Computed values

- bilayer GaS, parallel, AbbA/AbbA stacking, 4 GPa pressure applied perpendicular to the layers, first letter is the lowest site, anion sites in capitals: rev-vdW-DF2 (remark: not checked against measurements) energy (enthalpy) relative to AbbA BccB stacking 229.94 meV per unit cell, interlayer spacing between the facing atomic planes 3.295 Å
- C (Fd-3m), Ag on C's site, charge +1, spin 1, about C3v symmetry, nucleus: C with 4 C at 1.48 to 1.56 Å, 1.48 Å from the atom with the most spin, mean of 6 alike: r2SCAN on HSE06 geometries (remark: in a test radical the isotropic part was over 25% off the all-electron value) isotropic ¹³C hyperfine coupling a -7.36 MHz, axial ¹³C hyperfine coupling b (A∥ = a + 2b) 0.89 MHz
- Si(100)-(2×1), with one OH and one H on each dimer, and every OH on the same side of the row, Si atom (in SiH2; bonded to 2 H, and to 2 O of the surface) of the adsorbed product of the step O-H* + O-SiH2Cl* → (O)2SiH2* + HCl (earlier: SiH2Cl2 binds at O-H and loses Cl as HCl), coverage 0.85 per nm²: r2SCAN ΔSCF on r2SCAN+rVV10 geometries (remark: not checked against measurements; the surface is metastable, as it has a lower form; the product may have lower forms) core-level Si 2p3/2 binding-energy shift (relative to Si bonded to 2 H and 2 Cl in gaseous SiH2Cl2) -2.45 eV, initial-state part of the Si 2p3/2 shift (relative to Si bonded to 2 H and 2 Cl in gaseous SiH2Cl2) -1.14 eV, final-state (screening) part of the Si 2p3/2 shift (relative to Si bonded to 2 H and 2 Cl in gaseous SiH2Cl2) -1.31 eV
- individual S atom on a suspended single-layer h-BN membrane with an isolated boron monovacancy: transition-state theory on r2SCAN+rVV10 (remark: not checked against measurements; only between two bound sites, not for getting free; leaving the opening costs more; rough, by a factor of ten or more; no tunnelling) log10 of the rate of crossing the barrier through the sheet in s⁻¹ (from where it lands, 25 °C) -32.4, log10 of the prefactor for crossing the barrier through the sheet in s⁻¹ (from where it lands, 25 °C) 12.9, log10 of the rate of crossing the barrier through the sheet in s⁻¹ (from where it lands, 400 °C) -7.2, log10 of the prefactor for crossing the barrier through the sheet in s⁻¹ (from where it lands, 400 °C) 12.9
- Si2CN4 (Aea2), Sn on C's site: r²SCAN unpaired electrons (charge +2) 0.0, unpaired electrons (charge +1) 1, unpaired electrons (charge 0) 0.0, unpaired electrons (charge -1) 1, unpaired electrons (charge -2) 0.0, local moment on the Sn atom (charge -1, in its PAW sphere) 0.23 μB
- gaseous SiF3(hmds), name: (bis(trimethylsilyl)amino)trifluorosilane: binary-encounter-Bethe (BEB) theory on G0W0 levels//ωB97X-D3(BJ) (remark: not checked against measurements) electron energy at the peak of the ionization cross section 78 eV
- reaction Al(Me-amd)(CH3)* → Al(Me-amd)* + CH3* on Al/Cu-terminated η2-CuAl(001) (axes b < c < a), Me-amd: N,N'-dimethylacetamidinate: r2SCAN+rVV10//rev-vdW-DF2 (remark: the same calculation in rev-vdW-DF2 missed its lab check) activation barrier from the adsorbed reactant 1.80 eV
- amorphous InGaZnO₄ cooled from the melt at 3 K/ps, O atom (neighbours Ga at 1.80 Å (which has 4 O), Zn at 1.94 Å (4 O), Zn at 1.99 Å (5 O); 3.3 Å from the defect) at an O vacancy (charge 0; the missing O was bonded to 2 In, 1 Ga and 1 Zn; nearest metals Ga at 1.5 Å, Zn at 1.8 Å, In at 2.0 Å, In at 2.5 Å and Zn at 3.3 Å), spectrum broadened by 1 eV, photon energies calibrated using the experimental ZnO peak: r2SCAN with a full core hole (remark: such values missed their lab check; a learned potential made the glass) onset of the O K-edge absorption (where the cross-section reaches 0.25 Mb) 531.96 eV, centroid of the O K-edge absorption (over 528 to 548 eV) 538.75 eV, peak energy of the O K-edge absorption (1st of 3 peaks) 534.5 eV, peak energy of the O K-edge absorption (2nd of 3 peaks) 538.1 eV, peak energy of the O K-edge absorption (3rd of 3 peaks) 544.0 eV
- surface reaction CHCHCHCC_ads → CHCHCC_ads + CH_ads on Ni₂Al₃(101̄1), Al termination: harmonic transition-state theory on optB88-vdW//rev-vdW-DF2 (remark: the same calculation in rev-vdW-DF2 missed its lab check on barriers) log10 of the forward rate constant in s⁻¹ (200 °C) -2.6, log10 of the forward rate constant in s⁻¹ (300 °C) 0.2, log10 of the forward rate constant in s⁻¹ (400 °C) 2.1, log10 of the backward rate constant in s⁻¹ (300 °C, per site at unit coverages) -5.9
- 4H-SiC(0001) with a single hydrogen atom chemisorbed on each first-layer Si atom, etch step (*C)SiF3 + HF(g) → *CH + SiF4(g) (HF breaking the last Si-C back bond; once the site has reacted with 2 HF), 0.98 nm² supercell: rev-vdW-DF2//r2SCAN+rVV10 (remark: r2SCAN+rVV10 missed its lab check on barriers; a higher saddle may lie on the way; on the hexagonally stacked one of this polytype's two terraces; other bonds change too; the saddle covers only a later part of the step) activation barrier (from the adsorbed state) 1.27 eV, transition-state energy (relative to the separated reactants) 1.07 eV
- gas-phase reaction CH2CCHCHCHCCH → CH2CCCHCHCCH + H: PBE0-D3(BJ) (remark: not checked against measurements) reaction enthalpy at 298 K 338.1 kJ/mol, reaction entropy at 298 K and 1 bar 121 J/(mol K)
- α-cristobalite SiO2(101) with 4.9 single silanols per nm², band of the symmetric C-H stretch of CH3 bonded to C (3 modes per cell) at the reacting site after the step O-H* + Hf(OEt)4 → O-Hf(OEt)3* + EtOH, 1.6 nm² cell: r2SCAN+rVV10 (remark: such values missed their lab check in r2SCAN+rVV10; the product may have lower forms) harmonic wavenumber (intensity-weighted mean) 3013 cm-1, anharmonic wavenumber (Morse estimate) 2885 cm-1, harmonic wavenumber with D in place of H 2166 cm-1
- hexagonal La₂O₃ (P3̄m1, trigonal), (Zr_La + Oᵢ) complex, charge 0, spin 1/2, about Cs symmetry, nucleus: La with 7 O at 2.28 to 2.78 Å, 5.51 Å from the atom with the most spin: DD-PBE0 on HSE06 geometries (remark: this charge is never the stable one; the isotropic part lacks core polarization) isotropic ¹³⁹La hyperfine coupling a 4.23 MHz, axial ¹³⁹La hyperfine coupling b (A∥ = a + 2b) 0.60 MHz
- ZB AlN containing 8.33% gallium and 8.33% lanthanum (cation basis), σ = 0, single SQS configuration, Al₄₀Ga₄La₄N₄₈: r2SCAN+rVV10 (remark: not checked against measurements) lattice constant a 4.473 Å
- AgCl(100) surface, reaction Ag* + Cl* + DME(g) → Ag vacancy + AgCl(DME)(g) (DME = 1,2-dimethoxyethane) at a top Ag atom (originally bonded to 4 Cl), surface unit cell of 1.81 nm²: r2SCAN+rVV10 (remark: not checked against measurements; the whole slab distorted, so it may not be the real surface) overall reaction energy per atom removed 1.83 eV
- HfO2 (Pca21), In on Hf's site, charge -2, spin 1/2, about C1 symmetry, nucleus: O with 3 Hf at 2.08 to 2.17 Å, 2.53 Å from the atom with the most spin: HSE (remark: this charge is never the stable one; the electron may be partly the host's own; the sign means little, as η is near 1) quadrupole coupling eQVzz/h of ¹⁷O -1.32 MHz, field-gradient asymmetry η 0.91